DFT results

crystal, space group, case, method, calculated smallest valence-to-conduction band gap at the same k-point [eV], expt.
chalcopyrite ZnGeP2, I-42d, +1% biaxial strain in the (110) plane, DFT (LDA), 1.115, "unstrained ZnGeP2 (chalcopyrite, I-42d): smallest direct gap = 2.34 eV (298 K, at Gamma)"
SiSH2, Cm, -, r2SCANh, 3.206, -